Calculated properties

| Compound | Space group | Case | Method | Remark | net magnetization [μB/atom] | experiment |
|---|---|---|---|---|---|---|
| K1 La1 Nb1 O6 Ru1 | F-43m, no. 216 | -1.5% uniaxial strain parallel to [111] | GGA-PBEsol | doubtful | 0.1 | - |
| Cu4 Fe3 In1 | Pmmm, no. 47 | - | r²SCAN | - | 1.0 | - |
| Al2 Ir1 Mn1 | P4/mmm, no. 123 | in the MnNiAl2 lattice | GGA-PBEsol | - | 0.4 | - |
| Co1 La2 O6 Sn1 | Fm-3m, no. 225 | at a pressure of 10 GPa | HSE06 | - | 0.1 | - |
| CsCl-type MnPt | - | - | revTPSS | not the ground state | 2.3 | - |
| V3GeSe8 | - | sheet, +2.4% biaxial strain in its plane | GGA-PBE | - | 0.1 | - |
| Li2FeTe2 | P-4m2 | - | r²SCAN | not the ground state | 0.8 | - |
| Co3 In2 Pd3 Sn2 | Pmm2, no. 25 | in the Co3Pd3In2Bi2 lattice | PBE+rVV10L | - | 0.3 | - |
| Al3 Eu1 Ga1 | I-4m2, no. 119 | +2% (001) biaxial strain | GGA-PBEsol | - | 1.4 | - |
| rock-salt VO | Fm-3m | - | r²SCAN | not the ground state | 1.5 | - |
| L11 PtCo | R-3m, no. 166 | - | GGA-PBE | - | 1.1 | PtCo (L1_0, P4/mmm): saturation moment per atom = 0.95 μB (sample only partially ordered, neutron diffraction) |
| Co1 Mg1 O2 | Pmn21, no. 31 | - | HSE03 | - | 0.8 | - |